{"compound": "LaYInAl", "space_group": "P4mm, no. 99", "method": "r2SCAN meta-GGA", "quadrupole coupling size (Al) [MHz]": 0.241, "highest NQR line (Al) [MHz]": 0.072}
{"compound": "GaGeBr5", "space_group": "Cc, no. 9", "method": "r2SCAN+rVV10", "quadrupole coupling size (Ge) [MHz]": 89.4, "highest NQR line (Ge) [MHz]": 14.9}
{"compound": "Sc4Pd2CuZn", "space_group": "R-3m, no. 166", "method": "r2SCAN meta-GGA", "quadrupole coupling size (Zn) [MHz]": 1.83, "highest NQR line (Zn) [MHz]": 0.550}
{"compound": "Nb2W3Mo2", "space_group": "R-3m, no. 166", "method": "r2SCAN meta-GGA", "quadrupole coupling size (Mo) [MHz]": 0.153, "highest NQR line (Mo) [MHz]": 0.046}
{"compound": "Sr2GaAl", "space_group": "P21/m, no. 11", "method": "r2SCAN meta-GGA", "quadrupole coupling size (Al) [MHz]": 4.30, "highest NQR line (Al) [MHz]": 1.29}
{"compound": "BaCuMnS3", "space_group": "Cmcm", "method": "r2SCAN meta-GGA", "quadrupole coupling size (Cu) [MHz]": 8.28, "highest NQR line (Cu) [MHz]": 4.14, "field gradient Vzz (Mn) [×10²¹ V/m²]": 1.77, "field gradient's asymmetry (Mn)": 0.55, "quadrupole coupling size (Mn) [MHz]": 14.1, "highest NQR line (Mn) [MHz]": 4.03}
{"compound": "1T-Li2MnO2", "method": "r2SCAN+U", "quadrupole coupling size (Mn) [MHz]": 2.30, "highest NQR line (Mn) [MHz]": 0.675, "field gradient Vzz (O) [×10²¹ V/m²]": 0.47, "field gradient's asymmetry (O)": 0.10, "quadrupole coupling size (O) [MHz]": 0.289, "highest NQR line (O) [MHz]": 0.087}
{"compound": "MnSbS2", "space_group": "R-3m, no. 166", "method": "r2SCAN meta-GGA", "quadrupole coupling size (Sb) [MHz]": 307, "highest NQR line (Sb) [MHz]": 92.2, "field gradient Vzz (S) [×10²¹ V/m²]": 5.05, "field gradient's asymmetry (S)": 0.00, "quadrupole coupling size (S) [MHz]": 8.48, "highest NQR line (S) [MHz]": 4.24}
{"compound": "In2CrF6", "space_group": "P-1, no. 2", "method": "r2SCAN+U", "quadrupole coupling size (Cr) [MHz]": 20.5, "highest NQR line (Cr) [MHz]": 10.2}
{"compound": "Ba2SrBiO6", "space_group": "P-31c", "method": "r2SCAN meta-GGA", "quadrupole coupling size (Sr) [MHz]": 51.1, "highest NQR line (Sr) [MHz]": 8.51, "field gradient Vzz (Bi) [×10²¹ V/m²]": -4.63, "field gradient's asymmetry (Bi)": 0.00, "quadrupole coupling size (Bi) [MHz]": 47.3, "highest NQR line (Bi) [MHz]": 7.88}
{"compound": "La2Ni2SbAs", "space_group": "P-6m2", "method": "r2SCAN meta-GGA", "quadrupole coupling size (Sb) [MHz]": 10.6, "highest NQR line (Sb) [MHz]": 3.18, "field gradient Vzz (As) [×10²¹ V/m²]": -7.13, "field gradient's asymmetry (As)": 0.00, "quadrupole coupling size (As) [MHz]": 53.6, "highest NQR line (As) [MHz]": 26.8}
{"compound": "Cs2Rb2ZnP2", "space_group": "R-3m", "method": "r2SCAN+rVV10", "quadrupole coupling size (Rb) [MHz]": 22.6, "highest NQR line (Rb) [MHz]": 11.3, "field gradient Vzz (Zn) [×10²¹ V/m²]": -17.0, "field gradient's asymmetry (Zn)": 0.00, "quadrupole coupling size (Zn) [MHz]": 50.2, "highest NQR line (Zn) [MHz]": 15.0}
{"compound": "Sc3SbN2", "space_group": "P63/mmc, no. 194", "method": "r2SCAN meta-GGA", "quadrupole coupling size (N) [MHz]": 0.133, "highest NQR line (N) [MHz]": 0.100}
{"compound": "EuPdPtAl2", "space_group": "P4/nmm, no. 129", "method": "r2SCAN meta-GGA", "quadrupole coupling size (Pd) [MHz]": 119, "highest NQR line (Pd) [MHz]": 35.5}
{"compound": "Sr2CrTaO6", "space_group": "Fm-3m", "method": "r2SCAN+U", "quadrupole coupling size (Cr) [MHz]": 0.178, "highest NQR line (Cr) [MHz]": 0.089, "field gradient Vzz (Ta) [×10²¹ V/m²]": -0.09, "field gradient's asymmetry (Ta)": 0.00, "quadrupole coupling size (Ta) [MHz]": 6.91, "highest NQR line (Ta) [MHz]": 1.48}
{"compound": "Li4MnAlO6", "space_group": "C2, no. 5", "method": "r2SCAN+U", "quadrupole coupling size (Al) [MHz]": 0.883, "highest NQR line (Al) [MHz]": 0.253}
{"compound": "La2MgAg3Zn4", "space_group": "P-4m2, no. 115", "method": "r2SCAN meta-GGA", "quadrupole coupling size (Mg) [MHz]": 5.34, "highest NQR line (Mg) [MHz]": 1.60}
{"compound": "Mg6ZrBi", "space_group": "Amm2, no. 38", "method": "r2SCAN meta-GGA", "quadrupole coupling size (Bi) [MHz]": 179, "highest NQR line (Bi) [MHz]": 29.7}
{"compound": "Ni3CrSe4", "space_group": "P-43m", "method": "r2SCAN meta-GGA", "quadrupole coupling size (Cr) [MHz]": 1.56, "highest NQR line (Cr) [MHz]": 0.782, "field gradient Vzz (Se) [×10²¹ V/m²]": -6.74, "field gradient's asymmetry (Se)": 0.12}
{"compound": "Lu6RuO12", "space_group": "R-3", "method": "r2SCAN meta-GGA", "quadrupole coupling size (Ru) [MHz]": 17.4, "highest NQR line (Ru) [MHz]": 5.21}
{"compound": "RbCrP2Se7", "space_group": "C2, no. 5", "method": "r2SCAN+rVV10", "quadrupole coupling size (Cr) [MHz]": 2.02, "highest NQR line (Cr) [MHz]": 1.02, "field gradient Vzz (P) [×10²¹ V/m²]": 2.52, "field gradient's asymmetry (P)": 0.21}
{"compound": "LaNi2PN", "space_group": "Cmcm, no. 63", "method": "r2SCAN meta-GGA", "quadrupole coupling size (N) [MHz]": 2.84, "highest NQR line (N) [MHz]": 2.34}
{"compound": "SrLaAgZn", "space_group": "P4mm, no. 99", "method": "r2SCAN meta-GGA", "quadrupole coupling size (La) [MHz]": 7.32, "highest NQR line (La) [MHz]": 1.57, "field gradient Vzz (Ag) [×10²¹ V/m²]": -3.72, "field gradient's asymmetry (Ag)": 0.00, "field gradient Vzz (Zn) [×10²¹ V/m²]": 0.38, "field gradient's asymmetry (Zn)": 0.00}
{"compound": "Sr2CoMoO6", "space_group": "C2/m, no. 12", "method": "r2SCAN+U", "quadrupole coupling size (Co) [MHz]": 106, "highest NQR line (Co) [MHz]": 22.6, "field gradient Vzz (Mo) [×10²¹ V/m²]": 0.94, "field gradient's asymmetry (Mo)": 0.32, "quadrupole coupling size (Mo) [MHz]": 0.501, "highest NQR line (Mo) [MHz]": 0.148}
{"compound": "SrLaTcN4", "space_group": "P21/m, no. 11", "method": "r2SCAN meta-GGA", "quadrupole coupling size (La) [MHz]": 63.7, "highest NQR line (La) [MHz]": 12.2, "field gradient Vzz (Tc) [×10²¹ V/m²]": -6.30, "field gradient's asymmetry (Tc)": 0.04, "quadrupole coupling size (Tc) [MHz]": 19.6, "highest NQR line (Tc) [MHz]": 3.27}
{"compound": "BaCuZnP2", "space_group": "C2/m, no. 12", "method": "r2SCAN meta-GGA", "quadrupole coupling size (Cu) [MHz]": 14.6, "highest NQR line (Cu) [MHz]": 7.31, "field gradient Vzz (Zn) [×10²¹ V/m²]": 4.04, "field gradient's asymmetry (Zn)": 0.35, "quadrupole coupling size (Zn) [MHz]": 11.9, "highest NQR line (Zn) [MHz]": 3.49}
{"compound": "C13H6Br2ClN2O3Re", "space_group": "P-1, no. 2", "method": "r2SCAN+rVV10", "quadrupole coupling size (Cl) [MHz]": 25.9, "highest NQR line (Cl) [MHz]": 13.0}
{"compound": "Sr2CuAu6Sn", "space_group": "C2/m, no. 12", "method": "r2SCAN meta-GGA", "quadrupole coupling size (Cu) [MHz]": 20.2, "highest NQR line (Cu) [MHz]": 10.2, "field gradient Vzz (Sn) [×10²¹ V/m²]": -7.84, "field gradient's asymmetry (Sn)": 0.66}
{"compound": "NiInPaS3", "space_group": "Cmcm, no. 63", "method": "r2SCAN meta-GGA", "quadrupole coupling size (In) [MHz]": 30.5, "highest NQR line (In) [MHz]": 5.01}
{"compound": "KHC3O2", "space_group": "P21/c", "method": "r2SCAN meta-GGA", "quadrupole coupling size (H) [MHz]": 0.194, "highest NQR line (H) [MHz]": 0.151}
{"compound": "LaCuAl5", "space_group": "P4/mmm, no. 123", "method": "r2SCAN meta-GGA", "quadrupole coupling size (Cu) [MHz]": 3.87, "highest NQR line (Cu) [MHz]": 1.93}
{"compound": "Ca2Cu2Zn", "space_group": "Immm, no. 71", "method": "r2SCAN meta-GGA", "quadrupole coupling size (Cu) [MHz]": 25.4, "highest NQR line (Cu) [MHz]": 13.2, "field gradient Vzz (Zn) [×10²¹ V/m²]": 4.13, "field gradient's asymmetry (Zn)": 0.48, "quadrupole coupling size (Zn) [MHz]": 12.2, "highest NQR line (Zn) [MHz]": 3.51}